Ga2Al4P5Se in Cm, far pair; r2SCAN-L (remark: doubtful: it includes the strain energy of another functional's geometry); defect–defect interaction energy (negative if attractive): 0.135 eV